Q: What does r²SCAN+U shifted to the HSE06 gap give for ZnVMoO4 (C2/c)?
A: The RI at 589 nm (56° from the c axis) is 2.21, the RI at 589 nm (along b) is 2.33 and the refractive index for 589 nm light polarised at an angle of 12° to the a-axis is 2.35.

Task: estimate the r²SCAN+rVV10 shifted to the HSE06 gap result for Pb2Pt3O8 (C2/m).
Answer: RI at 589 nm (along b) 2.72, refractive index for 589 nm light polarised at an angle of 12° to the a-axis 2.73 and RI at 589 nm (32° from the c axis) 2.99

Q: What does r²SCAN+U shifted to the HSE06 gap give for UAm3O7 (Cmcm)?
A: The index of refraction for a-polarized light (589 nm) is 2.55, the RI at 589 nm (along b) is 2.48 and the RI at 589 nm (along c) is 2.42.

Task: estimate the r²SCAN shifted to the HSE06 gap result for CsKZnSn (P2_1/m).
Answer: refractive index for 589 nm light polarised at an angle of 18° to the a-axis 3.46, RI at 589 nm (along b) 4.21 and RI at 589 nm (39° from the c axis) 4.57

Q: What does r²SCAN shifted to the HSE06 gap+SOC give for Li3BiI6 (C2)?
A: The refractive index at 589 nm for light polarized nearly perpendicular to the ab plane is 2.72, the refractive index for 589 nm light polarised at an angle of 7° to the a-axis is 2.79 and the RI at 589 nm (along b) is 2.82.

Q: What does r²SCAN shifted to the HSE06 gap give for Pb(SeO3)2 (P2_1/c)?
A: The RI at 589 nm (4° from the c axis) is 2.01, the RI at 589 nm (along b) is 2.12 and the RI at 589 nm (almost normal to the bc plane) is 2.15.

Q: What does r²SCAN+rVV10 shifted to the HSE06 gap give for ordered LiSr0.5Ca0.5Sb (P-3m1)?
A: The RI at 589 nm (polarization ⊥ c) is 3.55 and the RI at 589 nm (along c) is 3.62.

Q: What does r²SCAN+rVV10 shifted to the HSE06 gap give for Ca4SbTe2I (I4/mmm)?
A: The RI at 589 nm (polarization ⊥ c) is 2.89 and the RI at 589 nm (along c) is 2.96.

Task: estimate the r²SCAN shifted to the HSE06 gap+SOC result for NaTlB2Cl8 (R-3).
Answer: RI at 589 nm (polarization ⊥ c) 1.82 and RI at 589 nm (along c) 1.81

Q: What does r²SCAN shifted to the HSE06 gap give for Ca3(BO3)As (P6_3/mmc)?
A: The RI at 589 nm (polarization ⊥ c) is 2.45 and the RI at 589 nm (along c) is 2.27.

Task: estimate the r²SCAN shifted to the HSE06 gap result for CuMgP2O7 (C2).
Answer: refractive index for 589 nm light polarised at an angle of 31° to the a-axis 1.63, RI at 589 nm (along b) 1.73 and RI at 589 nm (47° from the c axis) 1.74

Q: What does r²SCAN shifted to the HSE06 gap give for Ba7SiO4(BO3)3Br (P63mc)?
A: The RI at 589 nm (polarization ⊥ c) is 1.81 and the RI at 589 nm (along c) is 1.84.

Task: estimate the r²SCAN+U shifted to the HSE06 gap result for Cs3VCl6·4H2O (Immm).
Answer: index of refraction for a-polarized light (589 nm) 1.57, RI at 589 nm (along b) 1.62 and RI at 589 nm (along c) 1.57

Q: What does r²SCAN+rVV10 shifted to the HSE06 gap give for CdClF (R-3m)?
A: The RI at 589 nm (polarization ⊥ c) is 1.80 and the RI at 589 nm (along c) is 1.76.

Task: estimate the r²SCAN+U shifted to the HSE06 gap result for monoclinic double perovskite Sr2CrSbO6 (C2/m).
Answer: index of refraction at 589 nm along a principal axis tilted 8° from b 2.00, RI at 589 nm (almost normal to the bc plane) 2.00 and RI at 589 nm (8° from the c axis) 2.01

Q: What does r²SCAN+rVV10 shifted to the HSE06 gap give for C25H28O4 (P1)?
A: The index of refraction at 589 nm along a principal axis tilted 19° from b is 1.62, the refractive index for 589 nm light polarised at an angle of 46° to the a-axis is 1.70 and the refractive index for 589 nm light polarised at an angle of 51° to the a-axis is 1.92.

Task: estimate the r²SCAN shifted to the HSE06 gap result for ordered Rb0.5Na0.5ReO4 (C2/m).
Answer: refractive index at 589 nm for light polarized nearly perpendicular to the ab plane 1.84, RI at 589 nm (along b) 1.85 and refractive index for 589 nm light polarised at an angle of 8° to the a-axis 1.86

Task: estimate the r²SCAN shifted to the HSE06 gap result for MgP4 (P21/c).
Answer: refractive index for 589 nm light polarised at an angle of 40° to the a-axis 3.17, RI at 589 nm (31° from the c axis) 3.39 and RI at 589 nm (along b) 3.55

Q: What does r²SCAN+U+rVV10 shifted to the HSE06 gap give for (NH4)2VF5 (Pnma)?
A: The index of refraction for a-polarized light (589 nm) is 1.50, the RI at 589 nm (along b) is 1.48 and the RI at 589 nm (along c) is 1.51.

Task: estimate the r²SCAN shifted to the HSE06 gap result for CaIr2As2 (P3221).
Answer: RI at 589 nm (polarization ⊥ c) 4.16 and RI at 589 nm (along c) 3.17

Task: estimate the r²SCAN shifted to the HSE06 gap result for Cs3K(NO3)2 (P-3m1).
Answer: RI at 589 nm (polarization ⊥ c) 1.68 and RI at 589 nm (along c) 1.59

Q: What does r²SCAN+U shifted to the HSE06 gap give for MgCrAs2O7 (P21/c)?
A: The refractive index for 589 nm light polarised at an angle of 47° to the a-axis is 1.77, the RI at 589 nm (23° from the c axis) is 1.80 and the RI at 589 nm (along b) is 1.82.

Q: What does r²SCAN+U shifted to the HSE06 gap give for MgCo2V2O8 (C2/m)?
A: The refractive index for 589 nm light polarised at an angle of 7° to the a-axis is 2.20, the RI at 589 nm (along b) is 2.23 and the refractive index at 589 nm for light polarized nearly perpendicular to the ab plane is 2.32.

Task: estimate the r²SCAN shifted to the HSE06 gap result for AcHgIO6 (P312).
Answer: RI at 589 nm (polarization ⊥ c) 1.99 and RI at 589 nm (along c) 1.92

Q: What does r²SCAN+rVV10 shifted to the HSE06 gap give for K3Tm3US8 (R-3m)?
A: The RI at 589 nm (polarization ⊥ c) is 2.18 and the RI at 589 nm (along c) is 2.02.

Task: estimate the r²SCAN+rVV10 shifted to the HSE06 gap result for CdBr2·2H2O (C2/m).
Answer: RI at 589 nm (along b) 1.70, RI at 589 nm (41° from the c axis) 1.78 and refractive index for 589 nm light polarised at an angle of 48° to the a-axis 1.85

Task: estimate the r²SCAN shifted to the HSE06 gap result for TlHSO4 (P2_1/m).
Answer: RI at 589 nm (along b) 1.74, refractive index for 589 nm light polarised at an angle of 44° to the a-axis 1.75 and RI at 589 nm (32° from the c axis) 1.79
Experiment gives TlHSO4 (α) a refractive index of 1.702 (at 589 nm, greatest principal value).

Task: estimate the r²SCAN+rVV10 shifted to the HSE06 gap result for C18H10Cl8CuF4N2S2 (P-1).
Answer: RI at 589 nm (35° from the c axis) 1.74, index of refraction at 589 nm along a principal axis tilted 17° from b 1.78 and refractive index for 589 nm light polarised at an angle of 59° to the a-axis 1.90

Task: estimate the r²SCAN shifted to the HSE06 gap result for ZnGe2F6 (C2/c).
Answer: RI at 589 nm (14° from the c axis) 1.65, RI at 589 nm (along b) 1.68 and refractive index for 589 nm light polarised at an angle of 28° to the a-axis 1.72

Q: What does r²SCAN shifted to the HSE06 gap give for K2Pu3O8(TeO3)2 (P-1)?
A: The RI at 589 nm (14° from the c axis) is 1.99, the index of refraction at 589 nm along a principal axis tilted 32° from b is 2.08 and the refractive index for 589 nm light polarised at an angle of 6° to the a-axis is 2.24.

Task: estimate the r²SCAN+rVV10 shifted to the HSE06 gap result for PbBi2Te2Se2 (R-3m).
Answer: RI at 589 nm (polarization ⊥ c) 6.69 and RI at 589 nm (along c) 5.62

Task: estimate the r²SCAN+rVV10 shifted to the HSE06 gap result for CoPaTe2 (R3m).
Answer: RI at 589 nm (polarization ⊥ c) 4.12 and RI at 589 nm (along c) 3.25